| Crystal | Case | Method | Remark | Result |
|---|---|---|---|---|
| SiO2 on (110)-oriented Si | Si dangling bond (backed by three O) (charge +1; 4.0 Å into the amorphous SiO2 from the interface; nearest its centre are Si at 0.0 Å, O at 1.6 Å and O at 1.6 Å) in a stack | PBEsol on HSE06 geometries | atoms' shifts narrowly missed their lab check; one small model of the interface; atoms move off their sites | initial-state Si 2p binding energy shift due to the defect, for a single atom 0.0 Å from the defect centre 2.06 eV; defect-induced initial-state O 1s binding-energy shift for one atom 1.6 Å from the defect center (3rd highest value among 3 site types at that distance) 0.94 eV; defect-induced O 1s BE shift without final-state effects (one atom 1.6 Å from the defect center, 2nd highest signed value of the 3 site types there) 1.05 eV; defect-induced O 1s core-level binding energy shift (initial-state approximation, single atom at 1.6 Å from the defect centre, highest-valued of 3 groups there) 1.12 eV; initial-state O 1s binding energy shift due to the defect, for a single atom 1.8 Å from the defect centre 3.14 eV; initial-state Si 2p binding energy shift due to the defect, for a single atom 2.9 Å from the defect centre 0.81 eV |
| m-HfO2(001) on a-SiO2 | O vacancy with 2 La in place of 2 Hf beside it (charge 0; 0.9 Å into the monoclinic HfO2 from the interface; nearest its centre are La at 1.9 Å, La at 2.0 Å and O at 2.1 Å) in a stack | PBEsol on HSE06 geometries | atoms' shifts narrowly missed their lab check; one small model of the interface; includes a wider rearrangement of the stack | initial-state Si 2p binding energy shift due to the defect, for a single atom 4.8 Å from the defect centre -0.13 eV |
| SiO2 on 4H-SiC(11-20) | Si dangling bond (backed by three C) with added F (charge 0; 0.2 Å into the 4H-SiC from the interface; nearest its centre are F at 0.8 Å, Si at 0.8 Å and C at 2.2 Å) in a stack | PBEsol on HSE06 geometries | atoms' shifts narrowly missed their lab check; one small model of the interface | initial-state Si 2p binding energy shift due to the defect, for a single atom 0.8 Å from the defect centre 0.74 eV; mean initial-state C 1s core-electron binding energy shift (ΔCEBE) induced by the defect on 3 atoms lying 2.2 Å from its centre 0.04 eV; initial-state O 1s binding energy shift due to the defect, for a single atom 2.7 Å from the defect centre -0.03 eV; initial-state Si 2p binding energy shift due to the defect, for a single atom 2.8 Å from the defect centre 0.02 eV; initial-state contribution to the defect-induced O 1s binding-energy shift ΔEB of an individual atom 3.0 Å from the defect center (algebraically lower of 2 distinct shifts at that distance) -0.10 eV; defect-induced initial-state O 1s binding-energy shift for one atom 3.0 Å from the defect center (higher-valued of 2 site types at that distance) -0.03 eV |
| HfO2/SiO2 (IL)/Si(001) | Si dangling bond (backed by two Si and one O) (charge +1; 1.0 Å into the Si from the Si/SiO2 interface at the channel's lower face; nearest its centre are Si at 0.0 Å, O at 1.6 Å and Si at 2.3 Å) in a stack | PBEsol on HSE06 geometries | atoms' shifts narrowly missed their lab check; one small model of the interface | initial-state Si 2p binding energy shift due to the defect, for a single atom 3.7 Å from the defect centre 0.30 eV; mean initial-state Si 2p core-electron binding energy shift (ΔCEBE) induced by the defect on 2 atoms lying 3.8 Å from its centre 0.30 eV; initial-state Si 2p binding energy shift due to the defect, for a single atom 3.9 Å from the defect centre 0.30 eV; initial-state contribution to the defect-induced Si 2p binding-energy shift ΔEB of an individual atom 4.0 Å from the defect center (algebraically lower of 2 distinct shifts at that distance) 0.26 eV; defect-induced initial-state Si 2p binding-energy shift for one atom 4.0 Å from the defect center (higher-valued of 2 site types at that distance) 0.35 eV; initial-state O 1s binding energy shift due to the defect, for a single atom 4.1 Å from the defect centre 0.26 eV |